According to r2SCAN+D3(BJ), neutral antisite Ga on the In sublattice (Ga_In) (site 2 of 5) in monoclinic ordered In0.625Ga0.375P0.5As0.5 in Cm, monoclinic (32 atoms per supercell) has a calculated largest energy gap near the Fermi level of 0.729 eV and a calculated electronic gap between occupied and empty levels of 0.729 eV.
At the LAK level, a Sb dopant on a Cr site (Sb_Cr) in cubic Cr2Ir in Fd-3m, cubic (1 out of 16) (remark: doubtful: it includes the strain energy of another functional's geometry) shows a ΔE_sub of 1.90 eV.
At the r2SCAN meta-GGA level, the (101) surface of Y3CuZn2 in P4/mmm (13.2 Å film) shows a vacuum work function of 3.52 eV.
According to DFT (PBEsol), Mg2Cd4S2Te3Se in C2 has a calculated electronic band gap of 0.00 eV.
According to DFT (PBEsol), hexagonal SrCuBi in P-6m2, hexagonal has a N(E) within ~0.2 eV of E_F of 0.281 states/eV per atom, a Fermi-surface average of v_F of 3.883 10⁵ m/s, a shear modulus (VRH average) of 27.59 GPa, a Young's modulus E in the Hill approximation of 69.34 GPa, an elastic stiffness c11 of 107.5 GPa and an elastic stiffness c12 of 46.21 GPa.
At the DFT (PBEsol) level, the (110) surface of tetragonal Sc4FeGa3 in P4/mmm, tetragonal (9.1 Å thick layer) shows a calculated electronic band gap of 0.00 eV.
According to PET-OMAD-S (machine-learned potential), orthorhombic ZnGePAs in I212121, orthorhombic has a ΔE_f of -0.16 eV/atom.
According to MGGAC, trigonal NaBa3Nb2O9 in P-3m1, trigonal has a N(E) within ~0.4 eV of E_F of 0.647 states/eV per atom.
According to HSE06 hybrid DFT, cubic MnGa12 in Im-3, cubic has a calculated electronic band gap of 0.00 eV.
According to r2SCAN meta-GGA, the (110) surface of cubic LiNi2Si in Fm-3m, cubic (7.7 Å thick layer) has an average nearest-neighbor distance of 2.324 Å, a vertical distance between the film's topmost and bottommost nuclei of 7.153 Å and a minimum distance between any two atoms of 2.267 Å.
At the r2SCAN meta-GGA level, the (001) surface of monoclinic ZnAs2 (7.8 Å thick layer) shows a valence band maximum below the vacuum level of 4.86 eV.
According to PET-OMat-S (machine-learned potential), neutral antisite P on the Rh sublattice (P_Rh) (14-fold site) in tetragonal Sc2Rh5P2 in P4/mmm, tetragonal (36-atom supercell, referenced to the pure elements) has a defect formation energy of -0.12 eV.
At the HSEsol level, Hf8C4N in R-3m shows a N(E) within ~0.4 eV of E_F of 0.277 states/eV per atom.
At the rev-vdW-DF2 level, an ultrathin sheet of trigonal HfW2O8 in P-3m1, trigonal (1-layer) shows an electron affinity χ of 5.30 eV.
At the rev-vdW-DF2 level, the (100) surface of orthorhombic CaAg2SiSe4 in I222, orthorhombic (10.6 Å thick layer) (remark: doubtful: the cells may differ in a second way, such as a distortion that only some of them made, so their differences needn't come from the stated change) shows a calculated electronic band gap of 0.55 eV.
At the HSE06 hybrid DFT level, triclinic Pb2Se5 in P1, triclinic shows a calculated largest energy gap near the Fermi level of 0.815 eV and a calculated electronic gap between occupied and empty levels of 0.815 eV.
According to DFT (PBEsol), BaGdO3 in R-3c has a N(E) within ~0.2 eV of E_F of 0.339 states/eV per atom, a near-E_F spin polarization of 99.83 % and a highest spin magnetic moment among all atomic sites of 6.536 μ_B.
At the r2SCAN meta-GGA level, the (11-20) surface of rhombohedral Ti2V2CN3 in R-3m, rhombohedral (4.4 Å thick layer) shows a vacuum work function of 3.79 eV.
According to HSE06 hybrid DFT, a (111) film of Ti3Te (about 7 Å thick) has a N(E) within ~0.2 eV of E_F of 1.083 states/eV per atom.
According to PBEsol+DMFT, cubic Co4GaSe8 in F-43m, cubic has a largest long-lived d-shell local moment in the paramagnetic state of 0.110 μ_B, an instantaneous d-shell moment (maximum over sites) of 1.336 μ_B and a quasi-particle mass in units of the bare band mass of 1.172.
According to AM05, Ti2NbAl9 in I4/mmm has a N(E) within ~0.4 eV of E_F of 0.357 states/eV per atom.
At the HISS level, tetragonal Rb2K2OBr2 in I4/mmm, tetragonal shows a calculated smallest direct gap of 2.739 eV.
According to r2SCAN+rVV10, a sheet of NbMn2S6 has a N(E) within ~0.4 eV of E_F of 0.339 states/eV per atom, a near-E_F spin polarization of -41.76 % and a highest spin magnetic moment among all atomic sites of 2.870 μ_B.
According to HSEsol, the (100) surface of SrRuIrSi2 in I-4m2 (10.4 Å film) (remark: doubtful: it includes the strain energy of another functional's geometry) has a surface energy σ of 2.09 J/m2.
At the vdW-DF-C09 level, Zn substituting for Cu (site 2 of 3) in Pd4AuCu3 in P4/mmm (1 in 12) shows a N(E) within ~0.4 eV of E_F of 0.749 states/eV per atom.
At the optB88-vdW level, orthorhombic La4PtPd3 in Pmm2, orthorhombic shows a N(E) within ~0.4 eV of E_F of 0.780 states/eV per atom.
According to rVV10, monoclinic Ge3AsP2 in C2/m, monoclinic has a lowest optical-branch frequency at the BZ center (negative for an imaginary mode) of 64.38 cm^-1.
According to r2SCAN meta-GGA, a neutral Al-on-Y antisite in Y3AlO in Pm-3m (40-atom cell) has an average outward relaxation of the first-neighbor shell around the defect of 0.019 Å and a greatest distance moved by any host atom of 0.127 Å.
At the DFT-LDA level, the (001) surface of tetragonal FePt2 in I41/amd, tetragonal (5.7 Å thick layer) shows a calculated electronic band gap of 0.00 eV.
According to r2SCAN meta-GGA, a neutral N vacancy (next to 3 Nb and 3 Y) in YNbN2 in Pnma (32-atom cell, from the pure elements) has a defect formation energy of 3.26 eV.
According to r2SCAN meta-GGA, the (010) surface of orthorhombic MgNiSi in Pnma, orthorhombic (5.9 Å thick layer) has a vacuum work function of 4.28 eV.
At the HSEsol level, the (110) surface of triclinic Cs2Hg3Ge2S8 in P-1, triclinic (8.0 Å thick layer) (remark: doubtful: it includes the strain energy of another functional's geometry) shows a surface energy σ of 0.23 J/m2.